First-principles data

ordered La2Ga2Se0.5S0.5 (space group #12)
functional: HSE06
DOS near E_F (about ±0.2 eV): 0.276 states/eV per atom

Sr5Mg (space group R32)
functional: PBEsol
remark: doubtful: the average over energy may be far from the value at the Fermi level itself, and can even change the other way
DOS near E_F (about ±0.2 eV): 1.240 states/eV per atom

CuGeP2 (space group #122), (001) plane strained biaxially by +1%
functional: r2SCAN
DOS near E_F (about ±0.2 eV): 0.495 states/eV per atom
strain energy E_s: 1.106 meV atom⁻¹
average of the two in-plane principal stresses (tension taken as positive): 1.030 GPa

Ta3Mo5 (space group Im-3m), on the lattice of V3Mo5
functional: vdW-DF3-opt1
DOS near E_F (about ±0.2 eV): 0.447 states/eV per atom

CuLaY (space group #63)
functional: r2SCAN
DOS near E_F (about ±0.2 eV): 1.324 states/eV per atom

SnNi3 (space group #139), (110) plane strained biaxially by -2%
functional: r²SCAN+rVV10
DOS near E_F (about ±0.2 eV): 0.600 states/eV per atom
mean Fermi speed: 4.309 10⁵ m/s
strain energy E_s: 9.277 meV atom⁻¹
average of the two in-plane principal stresses (tension taken as positive): -5.695 GPa

FeMnNb4Ta4 (space group #65), +0.8% uniaxial deformation along [010]
functional: PBEsol
DOS near E_F (about ±0.2 eV): 0.766 states/eV per atom
axial stress under uniaxial loading (tensile positive): 2.088 GPa

La3In2 (space group Immm)
functional: r2SCAN
DOS near E_F (about ±0.2 eV): 0.776 states/eV per atom
free-carrier plasma energy averaged over all directions: 2.757 eV
mean ρ_0 × λ over crystal directions: 24.34 10⁻¹⁶ Ω m²

SnIrSc (space group #216)
functional: r²SCAN+rVV10
DOS near E_F (about ±0.2 eV): 1.057 states/eV per atom
mean Fermi speed: 3.552 10⁵ m/s
free-carrier plasma energy averaged over all directions: 4.566 eV
mean ρ_0 × λ over crystal directions: 9.959 10⁻¹⁶ Ω m²

Sr2NiP (space group Amm2)
functional: LAK
DOS near E_F (about ±0.2 eV): 0.707 states/eV per atom
mean Fermi speed: 2.342 10⁵ m/s

ReV3Ta2 (space group #166)
functional: r2SCAN
DOS near E_F (about ±0.2 eV): 0.422 states/eV per atom

YAl2 (space group #139), at the lattice parameters of Mg2Y
functional: r2SCAN
DOS near E_F (about ±0.2 eV): 0.835 states/eV per atom
mean Fermi speed: 5.099 10⁵ m/s

SnCu5 (space group #216)
functional: WC
DOS near E_F (about ±0.2 eV): 0.412 states/eV per atom

Au3Li (space group P4/mmm)
functional: PBEsol
DOS near E_F (about ±0.2 eV): 0.260 states/eV per atom
free-carrier plasma energy averaged over all directions: 7.862 eV
Drude plasma frequency for light polarized in the basal plane: 8.404 eV
c-axis unscreened plasma energy: 6.649 eV
mean ρ_0 × λ over crystal directions: 9.917 10⁻¹⁶ Ω m²
product of resistivity and electron mean free path in the ab plane: 9.033 10⁻¹⁶ Ω m²

PdTe2 (space group Pnnm)
functional: PBEsol
DOS near E_F (about ±0.2 eV): 0.530 states/eV per atom

CaMgZn2Al (space group I-4m2)
functional: SG4
DOS near E_F (about ±0.2 eV): 0.490 states/eV per atom

GaPtZr (space group #194), +1.5% uniaxial deformation along [11-20]
functional: r2SCAN
DOS near E_F (about ±0.2 eV): 0.532 states/eV per atom
axial stress under uniaxial loading (tensile positive): 3.238 GPa

AlCu (space group #131)
functional: HSE06
remark: doubtful
DOS near E_F (about ±0.2 eV): 0.188 states/eV per atom

VW3Si4 (space group #47)
functional: r²SCAN+D3(BJ)
DOS near E_F (about ±0.2 eV): 0.579 states/eV per atom

LiPd5 (space group #65)
functional: r²SCAN+rVV10
DOS near E_F (about ±0.2 eV): 1.072 states/eV per atom

AuRu2Y3 (space group #123)
functional: r²SCAN-L
remark: doubtful
DOS near E_F (about ±0.2 eV): 0.524 states/eV per atom

Ru3ZrSi2 (space group #191)
functional: r2SCAN
DOS near E_F (about ±0.2 eV): 0.672 states/eV per atom
VRH shear modulus G: 107.3 GPa
Young's modulus (Voigt–Reuss–Hill average): 277.6 GPa
elastic stiffness coefficient c11: 341.7 GPa
elastic stiffness coefficient c12: 121.4 GPa
elastic stiffness coefficient c13: 183.8 GPa

Mg4NiRh (space group Cmmm), -1% biaxial strain in the (010) plane
functional: r²SCAN-L
DOS near E_F (about ±0.2 eV): 0.398 states/eV per atom
strain energy E_s: 1.696 meV atom⁻¹
average of the two in-plane principal stresses (tension taken as positive): -1.336 GPa

WMo3Ti2C3 (space group #156)
functional: PBEsol
DOS near E_F (about ±0.2 eV): 0.507 states/eV per atom
VRH shear modulus G: 131.7 GPa
Young's modulus (Voigt–Reuss–Hill average): 336.8 GPa
elastic stiffness coefficient c11: 477.1 GPa
elastic stiffness coefficient c12: 126.9 GPa
elastic stiffness coefficient c13: 153.7 GPa